First-principles data

With AM05, we obtain for In5Ga2As3Bi4 (space group R3m) a density of states within about 0.4 eV of the Fermi level of 0.135 states/eV per atom. With r2SCAN-L, we obtain for Ta₂Al₃Sn (space group Fmmm) a density of states within about 0.4 eV of the Fermi level of 0.388 states/eV per atom. With DFT (PBEsol), we obtain for Ti₆TaSiC₄ (space group P-6m2) a density of states within about 0.4 eV of the Fermi level of 0.449 states/eV per atom. With r2SCAN+SOC, we obtain for Ag₂Au₃Sn (space group P1) a density of states within about 0.4 eV of the Fermi level of 0.258 states/eV per atom and an energy of mixing from Au5Sn and Ag5Sn in the R32 structure of -46.86 meV/atom. With DFT (r2SCAN), we obtain for Sc3CoPd2Ag3Zn3 (space group Imm2) a density of states within about 0.4 eV of the Fermi level of 0.501 states/eV per atom, a spin polarisation near the Fermi level of 0.77 %, a highest zone-centre vibration of the computed cell of 243.6 cm⁻¹, a largest spin moment on one atom of 1.672 μB and an energy of mixing from ScPdAgZn and ScCoAgZn in the F-43m structure of -2.879 meV/atom. Calculations on SrTaP₂O₈ (space group C2/m) ((001) plane strained biaxially by +1%) with hybrid DFT (HSE06) yield a density of states within about 0.4 eV of the Fermi level of 0.168 states/eV per atom, an energy relative to the unstrained cell of 0.863 meV/atom and a mean in-plane stress, positive in tension of 0.972 GPa. With HISS, we obtain for BaY₂O₃ (space group C2/m) a density of states within about 0.4 eV of the Fermi level of 0.298 states/eV per atom. Calculations on Nb2SO3 (space group Pm) with r2SCAN+D3(BJ) yield a density of states within about 0.4 eV of the Fermi level of 0.367 states/eV per atom and a highest zone-centre vibration of the computed cell of 691.9 cm⁻¹. Calculations on Ca5Cd (space group P4/mmm) with revTPSS yield a density of states within about 0.4 eV of the Fermi level of 1.004 states/eV per atom. With r2SCAN+D3(BJ), we obtain for NbS₂ (space group C2/m) a density of states within about 0.4 eV of the Fermi level of 0.517 states/eV per atom and a highest zone-centre vibration of the computed cell of 402.6 cm⁻¹. Calculations on TiIrGe (space group F-43m) with rSCAN yield a density of states within about 0.4 eV of the Fermi level of 1.073 states/eV per atom. Calculations on LaPt₂Cu (space group Cmmm) with BEEF-vdW yield a density of states within about 0.4 eV of the Fermi level of 0.254 states/eV per atom. Calculations on ZrSn3S6Te2 (space group P3m1) with optPBE-vdW yield a density of states within about 0.4 eV of the Fermi level of 0.251 states/eV per atom. With BLYP, we obtain for ScPdAg (space group Fmm2) a density of states within about 0.4 eV of the Fermi level of 0.537 states/eV per atom. With r2SCAN+rVV10, we obtain for BaNbP₂O₈ (space group C2/m) (remark: doubtful: a missing or small moment may come from starting with too little spin, or none) a density of states within about 0.4 eV of the Fermi level of 0.432 states/eV per atom. Calculations on ordered Zr₀.₅Ti₁.₅Pd (space group Amm2) with DFT (PBEsol) yield a density of states within about 0.4 eV of the Fermi level of 0.784 states/eV per atom, a shear modulus (Hill average) of 57.72 GPa, a Young's modulus (Hill average) of 153.2 GPa, a highest zone-centre vibration of the computed cell of 291.0 cm⁻¹, an energy of mixing from Zr2Pd and Ti2Pd in the I4/mmm structure of 27.73 meV/atom and a Poisson's ratio (Hill average) of 0.327. Calculations on ScNi2Si2 (space group I4/mmm) (on the lattice of EuNi2Si2) with PBEsol+SOC yield a density of states within about 0.4 eV of the Fermi level of 0.691 states/eV per atom. Calculations on LiSe₃S₅ (space group P1) with BEEF-vdW (remark: doubtful: this method may have relaxed the cell to another structure than the given one) yield a density of states within about 0.4 eV of the Fermi level of 0.204 states/eV per atom. With vdW-DF2, we obtain for ordered Ba₀.₅Ca₀.₅Ag₂Sn₂ (space group Cmmm) a density of states within about 0.4 eV of the Fermi level of 0.437 states/eV per atom and an energy of mixing from BaAg2Sn2 and CaAg2Sn2 in the I4/mmm structure of 9.829 meV/atom. Calculations on HgAu5Cu2 (space group I4/mmm) with r2SCAN+SOC yield a density of states within about 0.4 eV of the Fermi level of 0.290 states/eV per atom. Calculations on Mg₂TiAl (space group F222) with DFT-LDA yield a density of states within about 0.4 eV of the Fermi level of 1.179 states/eV per atom and a largest spin moment on one atom of 0.000 μB. Calculations on LaLuCo2Si2 (space group Imma) (-2.4% uniaxial strain along [100]) with DFT (PBEsol) yield a density of states within about 0.4 eV of the Fermi level of 0.571 states/eV per atom and an energy relative to the unstrained cell of 3.849 meV/atom. With PBEsol+D3(BJ), we obtain for ordered BePbP₀.₅As₁.₅ (space group C2) a density of states within about 0.4 eV of the Fermi level of 0.077 states/eV per atom. With DFT (PBEsol), we obtain for In4Al3N6As (space group R3m) a density of states within about 0.4 eV of the Fermi level of 0.060 states/eV per atom. Calculations on CdBiAs (space group P3m1) with hybrid DFT (HSE06) yield a density of states within about 0.4 eV of the Fermi level of 0.337 states/eV per atom. Calculations on Lu₃Ni₂O₆ (space group I4/mmm) with DFT (r2SCAN) yield a density of states within about 0.4 eV of the Fermi level of 0.161 states/eV per atom, an elastic constant C11 of 383.1 GPa, an elastic constant C12 of 183.6 GPa, an elastic constant C13 of 61.75 GPa, an elastic constant C33 of 287.6 GPa and an elastic constant C44 of -6.32 GPa. With DFT (r2SCAN), we obtain for Cr₆Al₂GaC₃ (space group C2/m) a density of states within about 0.4 eV of the Fermi level of 0.647 states/eV per atom, a spin polarisation near the Fermi level of -13.82 % and a largest spin moment on one atom of 1.746 μB. Calculations on LuScAl₄S₈ (space group C2/m) with DFT (r2SCAN) yield a density of states within about 0.4 eV of the Fermi level of 0.322 states/eV per atom, a shear modulus (Hill average) of 31.58 GPa, a Young's modulus (Hill average) of 84.02 GPa, a Poisson's ratio (Hill average) of 0.330, a longitudinal speed of sound in a polycrystal of 5.936 km/s and a transverse speed of sound in a polycrystal of 2.990 km/s. Calculations on Fe2As2O7 (space group C2/m) with DFT (PBEsol) yield a density of states within about 0.4 eV of the Fermi level of 0.488 states/eV per atom, a spin polarisation near the Fermi level of -96.53 % and a largest spin moment on one atom of 3.529 μB. Calculations on antiperovskite Co₃MgC (space group Pm-3m) with OFR2 (remark: doubtful: the result may have an error that comes from the set-up or the analysis) yield a density of states within about 0.4 eV of the Fermi level of 0.684 states/eV per atom and a spin polarisation near the Fermi level of -20.56 %. Calculations on Ag₂PbSTe₂ (space group Cmc2₁) with MS2 yield a density of states within about 0.4 eV of the Fermi level of 0.514 states/eV per atom. Calculations on Ta2MoAlN2 (space group P4/nmm) with WC yield a density of states within about 0.4 eV of the Fermi level of 0.314 states/eV per atom.